Computed values

DFT-r2SCAN gives monoclinic Pd<sub>6</sub>AuIn<sub>2</sub> (space group C2/m, no. 12) a Bader partial charge averaged over Pd sites of -0.23 e, a Bader partial charge averaged over Au sites of -0.31 e and a Bader partial charge averaged over In sites of 0.83 e.